Simulation summary

An In atom (bonded to 5 O; to 6 O without the defect; 3.68 Å from the defect) at an O vacancy holding two H (charge +2; as one H on metal and a hydroxyl; the missing O was bonded to 1 In, 1 Ga and 2 Zn; nearest metals Ga at 1.8 Å, In at 2.1 Å, Zn at 2.4 Å, Zn at 2.5 Å and In at 3.5 Å) in melt-quenched amorphous InGaZnO₄ (quench rate 270 K/ps) was studied in DFT-r2SCAN (remark: not checked against measurements; a learned potential made the glass; without the cell's charged background, about 0.2 eV higher per unit of positive charge; with the core hole its sign may differ), where its initial-state In 1s core-level binding energy shift relative to the In average in the defect-free film equals 0.79 eV and its initial-state ΔBE(In 1s) vs. the same atom without the defect equals 0.29 eV.
An In atom (bonded to 5 O; 3.41 Å from the defect) at interstitial H (charge -1; as H on metal; nearest metals In at 1.7 Å, Zn at 2.3 Å, Ga at 3.0 Å, In at 3.4 Å and In at 3.4 Å) in amorphous In-Ga-Zn-O (In:Ga:Zn = 2:1:1) was studied in DFT-r2SCAN (remark: not checked against measurements; a learned potential made the glass; usually not the lowest form at this charge; without the cell's charged background, about 0.2 eV higher per unit of positive charge; with the core hole its sign may differ), where its initial-state In 1s core-level binding energy shift relative to the In average in the defect-free film equals -0.14 eV and its initial-state ΔBE(In 1s) vs. the same atom without the defect equals 0.01 eV.
An In atom (bonded to 5 O; to 6 O without the defect; 2.04 Å from the defect) at an O vacancy (charge 0; the missing O was bonded to 1 In and 2 Ga; nearest metals Ga at 1.6 Å, Ga at 1.9 Å, In at 2.0 Å, Ga at 3.2 Å and In at 3.2 Å) in In-Ga-O in the amorphous phase (In:Ga at. ratio 3:1) was studied in DFT-r2SCAN (remark: not checked against measurements; a learned potential made the glass; with the core hole its sign may differ), where its initial-state In 1s core-level binding energy shift relative to the In average in the defect-free film equals -0.26 eV and its initial-state ΔBE(In 1s) vs. the same atom without the defect equals 0.26 eV.